Computed values

- Co$_2$CaP$_2$(100) slab (space group P4/nmm), 3.8 Å thick: BEEF-vdW density of states within about 0.2 eV of the Fermi energy 0.768 states/eV per atom, degree of spin polarisation around E$_F$ -38.50 %, maximum spin magnetic moment on a single atom 1.038 μ_B
- Co$_2$Ir$_3$Ru$_2$(001) slab (space group C2/m), 15.6 Å thick: DFT (r2SCAN) E$_{surf}$ 2.74 J m⁻²
- NbZrHf$_2$N$_4$(100) slab (space group I$\bar{4}$m2), 4.5 Å thick: PBEsol+DMFT largest lasting magnetic moment of any d shell in the paramagnetic regime 0.177 μ_B, largest equal-time local magnetic moment of any d shell 1.595 μ_B, quasiparticle mass enhancement factor m*/m$_b$ 1.053
- CoMg (space group Fd$\bar{3}$m), substitutional manganese impurity at the cobalt site (MnCo) (site 1 of 2), 1-in-12 replacement: DFT (r2SCAN) (remark: doubtful) total spin magnetic moment of the cell 20.36 μ_B
- SnMnTl$_2$Te$_4$ (space group I$\bar{4}$2m), substitutional magnesium impurity at the thallium site (MgTl), 1-in-8 replacement: hybrid DFT (HSE06) (remark: not the ground state) calculated width of the largest electronic gap close to E$_F$ 0.493 eV, calculated energy gap between occupied and unoccupied states 0.493 eV, total spin magnetic moment of the cell 19 μ_B, maximum spin magnetic moment on a single atom 4.635 μ_B
- AgPt$_2$B (space group R3m): DFT (PBEsol) enthalpy of formation -0.09 eV/atom
- Mg2IrAl3 (space group P63/mmc), neutral Al-on-Mg antisite, 36-atom cell: HSEsol density of states within about 0.4 eV of the Fermi energy 0.322 states/eV per atom
- InSc$_2$N$_3$ (space group C2/c), neutral scandium monovacancy (VSc) (site 1 of 2), 36-atom host supercell: TM (remark: doubtful: the moment doesn't fit the electron count, so bands are partly filled on this k-mesh) total spin magnetic moment of the cell 2.372 μ_B, maximum spin magnetic moment on a single atom 0.232 μ_B
- Al$_4$CuIr$_5$(110) slab (space group P4/mmm), 8.4 Å thick: hybrid DFT (HSE06) work function Φ 5.07 eV
- AlInCu$_2$Te$_4$(100) slab (space group I$\bar{4}$2m), 9.1 Å thick: DFT (PBEsol) conduction band minimum below the vacuum level 3.98 eV
- wolframite-type ScNbO4 (space group P2/c), Ba substituting for Sc, 1 in 4: HISS calculated energy gap between occupied and unoccupied states 2.885 eV, total spin magnetic moment of the cell 1 μ_B, maximum spin magnetic moment on a single atom 0.507 μ_B
- K2Ca2PAs (space group P4mm), Ge substituting for As, 1 in 4: DFT (r2SCAN) lattice constant a 5.061 Å, unit-cell edge length c 7.652 Å, mean distance between the dopant and its 5 nearest neighbours 3.077 Å, relative change in mean atomic volume 1.129 %
- InNbO4 (space group P2/c), Zn substituting for In, 1 in 4: rVV10+U total spin magnetic moment of the cell 0.998 μ_B, maximum spin magnetic moment on a single atom 0.127 μ_B
- UPS (space group P4/nmm): MS-PBEl density of states within about 0.4 eV of the Fermi energy 1.482 states/eV per atom, degree of spin polarisation around E$_F$ 78.92 %, maximum spin magnetic moment on a single atom 2.108 μ_B; vs experimental value: ordered moment 1.6 μB (ZrSiS type, for U)
- Al$_4$Pd$_2$Ca$_2$SiGe (space group Amm2): DFT (LDA) (remark: doubtful: it includes the strain energy of another functional's geometry) enthalpy of formation -0.73 eV/atom
- HfTiTa2Ge2 (space group I4mm): PET-OMat-S (machine-learned potential) K$_0$ 149 GPa